DFT results

r²SCAN+U+rVV10 gives KFeH4P4O14 [P-1] a C44 of 35.4 GPa, a C55 of 42.6 GPa, a C66 of 23.7 GPa, a C14 of 5.8 GPa, a C15 of -14.9 GPa and a C16 of -8.3 GPa.
r²SCAN+U predicts that atacamite tribasic copper chloride has a spin splitting between the valence band edges of 0.07 eV and an opposite-spin conduction band edge above the CBM of 0.09 eV.